We ran r2SCAN+D3(BJ)-ATM on AlInMgO4 in R3m (sheared by +1.5% between the [11-20] and [0001] axes) and found that its mean electron mass is 0.32 m_e. When Ba2O6TiZr in P4/mmm (external pressure of 4 GPa) is calculated with PBEsol, the mean electron mass is 0.66 m_e. When AgO6Ti2Y in I-42m is calculated with LDA (remark: doubtful), the mean electron mass is 0.96 m_e. We ran PBE on BaCu2SnSe4 in Ama2 (-3% biaxial strain in the (001) plane, other dimensions held) and found that its mean electron mass is 0.13 m_e. When CO4Si in P-3m1 is calculated with r²SCAN (remark: doubtful), the mean electron mass is 0.43 m_e. We ran PBEsol+D3 on SiS2-type beryllium chloride (+3.6% biaxial strain parallel to (001)) and found that its mean electron mass is 0.37 m_e. We ran rev-vdW-DF2 on GaGe2S5Sb in P3m1 (remark: doubtful: the gap is so narrow that the bands may be inverted) and found that its mean electron mass is 0.27 m_e. When HfN8Si5 in I-4 is calculated with LAK, the mean electron mass is 0.83 m_e. We ran PBEsol on MgZn4O5 in I-4 (+1% biaxial strain in the (001) plane) and found that its mean electron mass is 0.19 m_e. We ran PBEsol on α-aluminum phosphate (external pressure of 10 GPa) and found that its mean electron mass is 0.46 m_e. When HfO9Pb3TiZr in P3m1 (-1% biaxial strain parallel to (0001)) is calculated with GLLB-SC (remark: doubtful), the mean electron mass is 1.77 m_e. When Ga2N7Sc5 in R-3m (+1.5% biaxial strain parallel to (0001)) is calculated with PBE, the mean electron mass is 0.40 m_e. We ran PBE+U on SSeZn2 in P3m1 (+0.5% biaxial strain parallel to (0001)) and found that its mean electron mass is 0.15 m_e. We ran PBE on AsO8TaY2 in Cm (-3% biaxial (100) strain at constant perpendicular cell length) and found that its mean electron mass is 1.59 m_e. When Cd4Te5Zn in Imm2 (-4.5% biaxial strain parallel to (001)) is calculated with optB88-vdW, the mean electron mass is 0.05 m_e. When C2SiSn in P3m1 is calculated with GLLB-SC, the mean electron mass is 0.34 m_e.